{"compound": "orthorhombic InSbSe", "space_group": "Pnma", "method": "HSE06", "calculated direct gap Eg^dir [eV]": 1.49}